Calculated properties

We ran HSE06 on Cr3AlMn2Se8(01-12) (R-3m, #166) (terminated by a half layer of Mn, with 2 Se and 2 Cr beneath, from the bulk band edges) and found that its E_vac − E_VBM is 6.04 eV. When NbSn2MnO8(100) (Cmmm, #65) (terminated by 2 O, with MnSn2NbO4 beneath, from the bulk band edges) is calculated with r²SCAN+U, the E_vac − E_VBM is 6.89 eV.